Simulation summary

reaction of Sn(OH)3(OGa(OH)2(H2O)) with HF in water to yield Ga(OH)3(H2O) and SnF(OH)3, non-ionized species at 1 mol·L⁻¹ in pure water, solvent not modeled explicitly | PBE0-D3(BJ)/SMD//B3LYP-D4 (remark: checked against only a few measurements; the continuum hydrates HF too weakly) | Gibbs free energy change for the reaction at 25 °C: -22.5 kJ/mol